Task: estimate the DD-PBE0 on HSE06 geometries result for Ta on Hf's site next to Y on Hf's site in HfO2 [Pca21] (charge -1, spin 1/2, about C1 symmetry, nucleus: Hf with 7 O at 2.04 to 2.23 Å, 3.45 Å from the atom with the most spin) (remark: hardly checked against measurements for such a metal; the electron may be partly the host's own; the isotropic part lacks core polarization).
Answer: Hf-177 isotropic HFCC 15.9 MHz and axial part (A∥ − A_iso)/2 of the ¹⁷⁷Hf hyperfine tensor -0.33 MHz

Task: estimate the r²SCAN result for a B_i center in α-quartz SiO2 (spin-polarized, total moment 1 μB at charge state 0 and 0 μB at charge state -1, not the lowest-energy structure but a metastable one at charge state 0) (remark: one charge is never the lowest (negative U); this method missed its lab check).
Answer: (0/−) defect level above the top of the valence band 3.61 eV and (0/−) defect level below the bottom of the conduction band 2.99 eV